Simulation summary

With HSE06 hybrid DFT, we obtain for an O vacancy with added H and F near the interface of orthorhombic Hf0.5Zr0.5O2(100) on amorphous SiO2 (0.7 Å into the orthorhombic Hf0.5Zr0.5O2 from interface 1) (remark: one site in one model) a spin-only total magnetic moment of the supercell, charge state +2 of 0.00 μB.

With ωB97M-V//ωB97X-D3(BJ), we obtain for the product complex of the gas-phase ligand exchange Rh(hfac)(CO)2 + SiH2I2 → RhI(CO)2 + SiH2IOC(CF3)(CHC(CF3)(O)) (singlet; hfac: hexafluoroacetylacetonate) (remark: not checked against measurements) a ΔH_298 with respect to the isolated reactants of -46.6 kJ/mol.

Calculations on the reaction Ni(EtCp)2(g) + SiCl4(g) + H2(g) → NiSi(s) + 2 cyclo[C(CHCH3)CHCHCHCH](g) + 4 HCl(g) with r2SCAN+rVV10//rev-vdW-DF2 (remark: this method missed its lab check, putting depositions too far uphill) yield a ZPE-uncorrected reaction energy (electronic energies only) of 4.24 eV, a reaction Gibbs energy at 200 °C with all gaseous species at partial pressures of 1 bar of 1.76 eV, a reaction Gibbs energy at 300 °C with all gaseous species at partial pressures of 1 bar of 1.30 eV and a reaction Gibbs energy at 400 °C with all gaseous species at partial pressures of 1 bar of 0.84 eV.

With r2SCAN+rVV10//rev-vdW-DF2, we obtain for the reaction TiCl4(g) + 12 SiH2I2(g) → TiSi2(s) + 6 SiI4(g) + 4 SiH3Cl(g) + 6 H2(g) (remark: this method missed its lab check, putting depositions too far uphill) a ZPE-uncorrected reaction energy (electronic energies only) of 0.17 eV, a reaction Gibbs energy at 200 °C with all gaseous species at partial pressures of 1 bar of -0.52 eV, a reaction Gibbs energy at 300 °C with all gaseous species at partial pressures of 1 bar of -0.64 eV and a reaction Gibbs energy at 400 °C with all gaseous species at partial pressures of 1 bar of -0.76 eV.

Calculations on TaF4 on Si-terminated TaSi2(10-12) with 15.7 preadsorbed Si atoms per nm² (1.53 nm² cell) with RPBE//rev-vdW-DF2 (remark: the same calculation in rev-vdW-DF2 missed its lab check on clean surfaces; the surface itself rearranges; the layer rearranges into a lower form than its reference; the layer is metastable; the clean surface was searched harder than the layer) yield a weakening of adsorption relative to the clean surface (positive if weaker) of 0.31 eV.

With PBE0-D3(BJ)/SMD//B3LYP-D4 with no outer waters, we obtain for the reaction [Pt(C3H2O4)(H2O)2] + C3H2O4²⁻ ⇌ [Pt(C3H2O4)2]²⁻ + 2 H2O in aqueous solution (ligand, in any protonation state: malonate) (remark: the same calculation in ωB97M-V/SMD missed its lab check; the method's mean absolute error on like measurements is 10.0 log units; a structure keeps a stray imaginary mode) a log10 of the association constant at 25 °C of 18.4.

With HSE06-D3(BJ)//r2SCAN+rVV10, we obtain for the reaction Ga* + 3 F* + 3 Htfac(g) → Ga vacancy + Ga(tfac)3(g) + 3 HF(g) (tfac = trifluoroacetylacetonate) at a top Ga atom (originally bonded to 3 F and 2 O) on fluorinated β-Ga2O3(010), θ(F) = 11.6 nm⁻² (1.37 nm² cell) (remark: r2SCAN+rVV10 missed its lab check on which materials etch; the surface is metastable, as it has a lower form) a ΔE_rxn per atom removed (overall reaction) of 3.08 eV.

With ωB97M-V//ωB97X-D3(BJ), we obtain for the gas-phase dissociation HfCp(NMe2)⁺ (rearranged) → HfCp + NMe2⁺ (rearranged) (remark: not checked against measurements) a fragmentation energy at 0 K of 4.07 eV.

With RPBE//rev-vdW-DF2, we obtain for adsorbed NH2 on Ru(0001) bearing 1.3 preadsorbed 1,5-cyclooctadiene (cod) molecules per nm² (1.59 nm² cell, cod: 1,5-cyclooctadiene) (remark: the same calculation in rev-vdW-DF2 missed its lab check on clean surfaces) a formation energy referenced to gas-phase NH3 and H2 of -0.03 eV.

Calculations on a Pt dopant on a Mg site (Pt(Mg)) in periclase (MgO) (charge -1, spin 1/2, about D4h symmetry, nucleus: O with 5 Mg at 1.99 to 2.13 Å and 1 Pt at 2.25 Å, 2.25 Å from the atom with the most spin, mean of 4 alike) with DD-PBE0 on HSE06 geometries yield a Fermi contact hyperfine coupling a_iso of ¹⁷O of -63.7 MHz, a uniaxial hyperfine constant b of the oxygen-17 nucleus (A∥ = a + 2b) of -11.4 MHz, an e²qQ/h for ¹⁷O of -2.33 MHz and a Voronoi spin population of the atom of 0.068 electrons.

With HSE06-D3(BJ)//r2SCAN+rVV10, we obtain for the etch step (*Si)GeCl3 → *SiCl + GeCl2(g) (GeCl2 leaving; once the site has reacted with 2 HCl) on Cl-terminated Si0.5Ge0.5(100)-(2×1) with one Cl per dimer atom (at the Ge that starts bonded to Cl at 2.15, Cl at 2.15, Cl at 2.15 and Si at 2.43 Å, whose 2.15 Å bond breaks, whose 2.43 Å bond breaks, 1.22 nm² cell) (remark: includes the strain of a crowded layer; its k-points omit Γ, so the gap may be too wide; one random arrangement of the alloy) a calculated pre-reaction bandgap of the thin slab with surface states of 2.00 eV, a vacuum-referenced highest occupied eigenvalue of the slab prior to the step of -6.61 eV, an E_LUMO (slab, before reaction, vs. vacuum) of -4.61 eV and a calculated electronic gap of the thin slab model at the TS geometry, counting surface states of 1.81 eV.

With LAK on r2SCAN geometries, we obtain for an O atom (bonded to 3 In and 1 Zn; 3.17 Å from the defect) at an O vacancy holding one H (charge +1; as H on metal; the missing O was bonded to 1 In and 2 Zn; nearest metals Zn at 1.9 Å, Zn at 2.0 Å, In at 2.1 Å, In at 3.3 Å and Ga at 3.4 Å) in amorphous indium gallium zinc oxide with an atomic ratio of In:Ga:Zn = 3:1:2 (remark: such values missed their lab check; a learned potential made the glass) a ¹⁷O quadrupolar coupling constant C_Q of 2.13 MHz.

With r2SCAN + a Boltzmann size-effect model, we obtain for YCoGe2 (Cmcm) ((111) top surface, current along [10-1], single crystal with fully diffuse surfaces) (remark: not checked against measurements; its bulk resistivity comes from a calculation that missed its lab check) a thin-film resistivity at 295 K and 5 nm thickness of 26.1 micro-ohm cm, a thin-film resistivity at 295 K and 10 nm thickness of 20.7 micro-ohm cm and a thin-film resistivity at 295 K and 20 nm thickness of 18.0 micro-ohm cm.

With HSE06 on r2SCAN geometries, we obtain for an O atom (bonded to 4 In; 3.46 Å from the defect) at an O vacancy holding one H (charge +1; as H on metal; the missing O was bonded to 4 In; nearest metals In at 2.0 Å, In at 2.4 Å, In at 2.5 Å, In at 2.7 Å and Zn at 3.1 Å) in a-In-Zn-O (cation ratio In:Zn = 5:1) (remark: such values missed their lab check; a learned potential made the glass) a ¹⁷O quadrupolar coupling constant C_Q of -3.28 MHz.

Calculations on H2O2 adsorbed on Rh(111) precovered with 6.0 Cl per nm² (1.01 nm² cell) with optB88-vdW//rev-vdW-DF2 (remark: the same calculation in rev-vdW-DF2 missed its lab check on clean surfaces; an adsorbed state may be short-lived) yield a binding energy to the surface (negative if bound) of -0.74 eV and a weakening of adsorption relative to the clean surface (positive if weaker) of -0.08 eV.

Calculations on vacancy-assisted Pd migration in NbC (Fm-3m) (on Nb's site, paired with a vacancy of Nb) with r2SCAN meta-GGA (remark: this method missed its lab check) yield an Ea for diffusion at constant cv of 3.92 eV.

With HSE06 on r2SCAN geometries, we obtain for a Ga atom (bonded to 4 O; 3.27 Å from the defect) at interstitial H (charge -1; as H on metal; nearest metals Zn at 1.6 Å, Ga at 1.7 Å, Zn at 3.0 Å, Ga at 3.2 Å and In at 3.3 Å) in amorphous InGaZnO4 (cooled at 3 K/ps) (remark: such values missed their lab check; a learned potential made the glass; usually not the lowest form at this charge) a nuclear quadrupole coupling constant C_Q of ⁷¹Ga of 29.1 MHz.

Calculations on an Ir dopant on a Ga site (Ir(Ga)) in zincblende GaAs (F-43m) (neutral) with GGA-PBEsol (remark: rough, as its electronic state depends on the k-points; the force constants are rough; sensitive to a small gap between the defect's levels) yield an on-site IFC of Ir (softest axis) of 15.1 eV/Å², an Ir self-force constant in the principal direction of intermediate stiffness of 16.6 eV/Å² and an on-site force constant of Ir along the stiffest direction of 17.7 eV/Å².

Calculations on the reaction C2H5* → H* + C2H4(g) (β-hydride elimination; the group's β H atom goes to the Ge atom that bore the alkyl) at the two atoms of one dimer (Ge-C2H5 and Ge-H) on otherwise hydrogen-covered germanium (001)-(2×1) surface (2.56 nm² cell) with ωB97M-V//r2SCAN+rVV10 (remark: not checked against measurements; other bonds change too) yield an E_rxn to fully separated products of 2.80 eV, a ΔEr to the adsorbed product state, prior to desorption of 2.60 eV and a desorption energy E_des (gaseous product) of 0.20 eV.

Calculations on O interstitial near the amorphous HfO2/amorphous InGaZnO4 interface (0.0 Å into the amorphous HfO2 from interface 1, bonded to 2 O at charge +2, bonded to 1 Ga + 1 Hf + 1 Zn at charge -2) with HSE06 hybrid DFT (remark: one site in one model; shallow levels aren't counted; includes a wider rearrangement of the stack; the defect moves or rebonds away from this site; its depth differs with its charge) yield an equilibrium charge state for EF = E_VBM of a-InGaZnO4 of 2 e and an equilibrium defect charge in the n-type limit, EF = EC of amorphous InGaZnO4 of -2 e.

Calculations on the reaction Si-H + HBr → Si-Br + H2 of one molecule with one Si-H bond in hydrogenated amorphous silicon carbide (SiC:H) with 42% H (modelled as Si40C44H60) (at one 1.5 Å bond picked for a low transition state, with the attacked Si bonded to 1 H and 3 C, and the leaving H to 1 Si) with PBE0-D3(BJ) on r2SCAN+rVV10 geometries (remark: barely checked against measurements; the glass is a bond-switching model; probably about 0.2 eV too low, to judge by coupled cluster on molecules) yield an ETS (vs. free gas + empty glass) of 0.40 eV.

With r2SCAN+rVV10, we obtain for W(110) + 0.5 ML O (2×1, 3-fold hollow) + 7.1 Cl(ads) per nm² (1.13 nm² cell) (remark: a rebuilt layer, which a real surface needn't reach; this method missed its lab check on level shifts) a Φ of 4.82 eV and a shift in work function (ΔΦ) caused by the surface modification of -0.31 eV.

With CCSD(T)//ωB97X-D3(BJ), we obtain for the gas-phase dissociative electron attachment e⁻ + BMe2(CH2Ph) → BMe(CH2Ph)⁻ + CH3 (remark: not checked against measurements) a thermochemical threshold Eth(0 K) of 4.03 eV.

Calculations on an ordinary bond between two Si atoms near the SiO2/Si(001) boundary in model 2 (1.9 Å into the Si from interface 1, total charge +1, reaction: Si-H-Si → Si-Si + H on a nearby anion) with HISS (remark: one path at one site in one model; the products have a lower arrangement; not checked against measurements) yield a reverse barrier of 0.83 eV and a reaction energy ΔEr (EFS − EIS) of 0.84 eV.